free-standing (100) slab of monoclinic (P21/c) HfO2 with 6 cation layers, at -1.5% biaxial strain, bare by r²SCAN+rVV10 (remark: not checked against measurements) => mean QTAIM charge of the cations in cation plane 1 from the surface (top and bottom averaged) 2.57 e, mean QTAIM charge of the cations in cation plane 2 from the surface (top and bottom averaged) 2.64 e, mean QTAIM charge of the cations in cation plane 3 from the surface (top and bottom averaged) 2.65 e
free-standing (100) slab of monoclinic (P21/c) Hf0.5Zr0.5O2 with 2 cation layers, Hf and Zr in alternate planes, bare by r²SCAN+rVV10 (remark: not checked against measurements) => mean QTAIM charge of the cations in cation plane 1 from the surface (top and bottom averaged) 2.56 e
a free-standing (011) film of 16 cation layers cut from polar orthorhombic (Pca21) ZrO2, polar axis c, bare, faces named by its polarization as cut by r²SCAN+rVV10 (remark: not checked against measurements; the film left that phase as it relaxed, and what it became depends on the search) => cation Bader charge averaged over cation layer 1 (layer 1 at the positive polar face) 2.62 e, cation Bader charge averaged over cation layer 2 (layer 1 at the positive polar face) 2.64 e, cation Bader charge averaged over cation layer 3 (layer 1 at the positive polar face) 2.66 e, cation Bader charge averaged over cation layer 4 (layer 1 at the positive polar face) 2.67 e, cation Bader charge averaged over cation layer 5 (layer 1 at the positive polar face) 2.67 e, cation Bader charge averaged over cation layer 6 (layer 1 at the positive polar face) 2.67 e
a free-standing (10-10) film of 6 cation layers cut from α (corundum, R-3c) Ga2O3, indexed on a 5.0 × 5.0 × 13.4 Å cell, bare by r²SCAN+rVV10 (remark: not checked against measurements) => mean QTAIM charge of the cations in cation plane 1 from the surface (top and bottom averaged) 1.85 e, mean QTAIM charge of the cations in cation plane 2 from the surface (top and bottom averaged) 1.96 e, mean QTAIM charge of the cations in cation plane 3 from the surface (top and bottom averaged) 1.96 e
a free-standing (101) film of 4 cation layers cut from anatase (I41/amd) TiO2, bare by r²SCAN+rVV10 (remark: not checked against measurements) => mean QTAIM charge of the cations in cation plane 1 from the surface (top and bottom averaged) 2.30 e, mean QTAIM charge of the cations in cation plane 2 from the surface (top and bottom averaged) 2.35 e
free-standing (11-20)-cut membrane of corundum-structured Al2O3 (R-3c) comprising 5 cationic layers, indexed on a 4.8 × 4.8 × 13.0 Å cell, bare by r²SCAN+rVV10 (remark: not checked against measurements) => mean QTAIM charge of the cations in cation plane 1 from the surface (top and bottom averaged) 2.50 e, mean QTAIM charge of the cations in cation plane 2 from the surface (top and bottom averaged) 2.52 e, mean QTAIM charge of the cations in cation plane 3 from the surface (top and bottom averaged) 2.52 e
freestanding (10-10)-oriented film of wurtzite AlN (P63mc, 6 cation layers thick), at +2% biaxial strain, bare by r²SCAN+rVV10 (remark: not checked against measurements) => mean QTAIM charge of the cations in cation plane 1 from the surface (top and bottom averaged) 2.39 e, mean QTAIM charge of the cations in cation plane 2 from the surface (top and bottom averaged) 2.41 e, mean QTAIM charge of the cations in cation plane 3 from the surface (top and bottom averaged) 2.41 e
a free-standing (100) film of 8 cation layers cut from rock salt (Fm-3m) MgO, 2×2 cell, with 4 H2O taken up on each face per 35 Å² cell by r²SCAN+rVV10 (remark: not checked against measurements) => mean QTAIM charge of the cations in cation plane 1 from the surface (top and bottom averaged) 1.68 e, mean QTAIM charge of the cations in cation plane 2 from the surface (top and bottom averaged) 1.67 e, mean QTAIM charge of the cations in cation plane 3 from the surface (top and bottom averaged) 1.67 e, mean QTAIM charge of the cations in cation plane 4 from the surface (top and bottom averaged) 1.67 e
a free-standing (110) film of 10 cation layers cut from zinc blende (F-43m) GaN, indexed on a 4.5 × 4.5 × 4.5 Å cell, bare by r²SCAN+rVV10 (remark: not checked against measurements) => mean QTAIM charge of the cations in cation plane 1 from the surface (top and bottom averaged) 1.52 e, mean QTAIM charge of the cations in cation plane 2 from the surface (top and bottom averaged) 1.60 e, mean QTAIM charge of the cations in cation plane 3 from the surface (top and bottom averaged) 1.60 e, mean QTAIM charge of the cations in cation plane 4 from the surface (top and bottom averaged) 1.61 e, mean QTAIM charge of the cations in cation plane 5 from the surface (top and bottom averaged) 1.61 e
a free-standing (110) film of 8 cation layers cut from cubic (fluorite, Fm-3m) CeO2, with 2 × (O replaced by 2 F) on each face per 42 Å² cell by r²SCAN+rVV10 (remark: not checked against measurements) => mean QTAIM charge of the cations in cation plane 1 from the surface (top and bottom averaged) 2.46 e, mean QTAIM charge of the cations in cation plane 2 from the surface (top and bottom averaged) 2.40 e, mean QTAIM charge of the cations in cation plane 3 from the surface (top and bottom averaged) 2.38 e, mean QTAIM charge of the cations in cation plane 4 from the surface (top and bottom averaged) 2.38 e